| crystal | symmetry | system | method | work function Φ [eV] |
|---|---|---|---|---|
| potarite (HgPd) | P4/mmm | (110) facet | r²SCAN | 4.40 |